Calculated properties

- a-AlF₃, ligand transfer F* + Hacac → acac* + HF, which hands acac to a top Al atom (originally bonded to 5 F), 1.39 nm² surface cell: r2SCAN+rVV10 (remark: this method missed its lab check on barriers; a higher saddle may lie on the way; a lower path may exist; one site of one small amorphous model; the barrier may be largely the molecule's release from another site; the product has a lower form) effective barrier including desorption, defined as the largest rise from any state to a later state 2.98 eV
- surface reaction SiHI₃* → SiI₃* + H* over ZrSi₂(021), Si-terminated, axes c < a < b: optB88-vdW//rev-vdW-DF2 (remark: the same calculation in rev-vdW-DF2 missed its lab check; the path may rise further; only an estimate, as no saddle converged) Ea from the adsorbed reactant 0.09 eV, transition-state energy relative to the gas-phase reactant -0.76 eV
- Sc(N(CH3)2)3 adsorbed on Al/Sc-terminated Al3Sc(111) precovered with 10.3 Sc per nm², surface cell area 2.03 nm²: rev-vdW-DF2 shortest bond from adsorbate Sc to surface Sc 3.00 Å, shortest N–Sc bond length between adsorbate and surface 2.19 Å, scandium–nitrogen bond length in the adsorbate 2.23 Å, carbon–nitrogen bond length in the adsorbate 1.47 Å
- In_Si defect near the interface between amorphous SiO₂ and the amorphous InGaZnO₄ beneath it, 0.9 Å from interface 2 in a-SiO₂, coordinated by 4 O: r2SCAN meta-GGA (remark: one site in one model; includes a wider rearrangement of the stack; involves a charge at which the stack's own anions bond to each other; not converged with the cell's size; the same calculation in HSE06 missed its lab check) U_eff = E(q+1) + E(q−1) − 2E(q) at q = 0 1.05 eV